Q: What does HSE06 on r²SCAN+rVV10 geometries give for a freestanding (110)-oriented Hf0.5Zr0.5O2 thin film 6 cation layers thick, cut from the ferroelectric orthorhombic Pca2_1 phase (clean slab, c as the polar axis, Hf layers alternating with Zr layers) (remark: this method missed its lab check; the k-mesh can miss a band edge)?
A: The ionisation energy I from bulk Ev (mean of top and bottom faces) is 6.85 eV.

Q: What does one-shot HSE06 on r²SCAN+rVV10 orbitals and geometries give for an isolated slab with 12 metal-atom layers built from bulk Fm-3m HfO2 in the (110) orientation (both faces clean, not allowed to lower its symmetry) (remark: this method missed its lab check; keeps its phase only while its symmetry is held; the k-mesh can miss a band edge)?
A: The ionisation energy I from bulk Ev (mean of top and bottom faces) is 6.27 eV.

Q: What does r²SCAN+rVV10 give for an isolated slab with 5 metal-atom layers built from bulk P42/nmc ZrO2 in the (101) orientation (Miller indices referred to a 3.6 × 3.6 × 5.2 Å cell, 4 HF adsorbed per 45 Å² surface cell on each side) (remark: the same calculation in HSE06 missed its lab check; sensitive to the arrangement of H; the k-mesh can miss a band edge)?
A: The ionisation energy I from bulk Ev (mean of top and bottom faces) is 7.41 eV.